DEVSIM, from AMSET on HSE06's bands predicts that HgAs2O6 (space group No. 162) (carriers: electrons, level: amset-hse06, length: 40, thickness: 5, oxide: 1.5, gates: 1, supply: 1, off: -10) has an on-current of the n-type transistor of 567 μA/μm.